Computed values

Calculations on KMnH₃ (Pm-3m, No. 221) (non-spin-polarized) with PBE (remark: doubtful) yield a DOS near EF (about ±0.4 eV) of 1.129 states/eV per atom.
Calculations on L10 PtMn with RPBE yield a DOS near EF (about ±0.4 eV) of 0.501 states/eV per atom and a largest local magnetic moment (spin contribution) of 3.659 μB. When PtMn (P4/mmm) is measured, the ordered moment is 4.3 μB (for Mn, atomically ordered).
Calculations on Li₂Mn₃GaO₈ (R-3m, No. 166) ([11-20]–[0001] shear strain: +1.5%) with r2SCAN yield a DOS near EF (about ±0.4 eV) of 0.215 states/eV per atom, a near-EF spin polarization of -64.39 %, a largest local magnetic moment (spin contribution) of 2.565 μB, a strain energy per atom of 0.549 meV/atom and a shear stress component of 1.077 GPa.
Calculations on Sn₄Si₄C₅Ge₃ (Pm, No. 6) (-2.25% (100) biaxial strain, out-of-plane dimension fixed) with r2SCAN yield a DOS near EF (about ±0.4 eV) of 0.125 states/eV per atom, a strain energy per atom of 15.50 meV/atom and an average in-plane stress (σxx + σyy)/2 (tensile > 0) of -6.856 GPa.
With rev-vdW-DF2, we obtain for WS3 (P6/mmm) (remark: doubtful) a DOS near EF (about ±0.4 eV) of 0.548 states/eV per atom.
With PBE+D3(BJ), we obtain for V₃ReS₈ (P-6m2, No. 187) (under an applied pressure of 1.5 GPa) a DOS near EF (about ±0.4 eV) of 0.610 states/eV per atom, a near-EF spin polarization of -11.00 % and a largest local magnetic moment (spin contribution) of 0.715 μB.
Calculations on HfZrTi2Ge4Si4 (C2) (+1.2% uniaxial strain along [100]) with PBEsol yield a DOS near EF (about ±0.4 eV) of 0.353 states/eV per atom, a strain energy per atom of 2.045 meV/atom and a tension-positive uniaxial stress of 3.926 GPa.
Calculations on Hf2ZrC3 (C2/m) with PBE yield a DOS near EF (about ±0.4 eV) of 0.146 states/eV per atom.